Computed values

PtW$_3$S$_8$ (P$\bar{6}$m2) by GFN1-xTB (tight binding) → atomic volume 16.9 Å^3/atom
Si$_2$As$_3$PO$_{14}$ (P1), (001) biaxial strain, ε = +2% by PET-OMAD-S (machine-learned potential) → strain energy per atom 7.362 meV/atom, mean in-plane stress σ$_∥$ (positive = tensile) 5.494 GPa